Calculations on Ge(100)-(2×1):H (one H on each dimer atom) with 0.8 H per nm² replaced by Br (1.28 nm² cell) with r2SCAN+rVV10 (remark: from a provisional projection) yield a mean ICOHP of the intact back bonds to Ge before the modification (surface Ge bonded to 1 Br of the added atoms) of -5.08 eV and a mean ICOHP of the intact back bonds to Ge after the modification (surface Ge bonded to 1 Br of the added atoms) of -5.03 eV.